First-principles data

YOBr [R-3m], scheme: MBD-FI, parts: layers by HSE06+TS (on r2SCAN+rVV10's structures) => exfoliation energy in HSE06+TS 21.0 meV/Å²